Computed values

According to r²SCAN+rVV10, Sc-substituted m-phase Hf₀.₅Zr₀.₅O₂ (P21/c) with a Sc cation fraction of 18.8% and a compensating O-vacancy fraction of 4.69% (zero stress, one Hf₁₃Zr₁₃Sc₆O₆₁ special quasirandom structure (SQS)) (remark: not checked against measurements) has a shortest axis of the pseudocubic unit cell of 5.132 Å, an intermediate axis length of the pseudocubic unit cell of 5.146 Å and a maximum pseudocubic lattice parameter of 5.283 Å.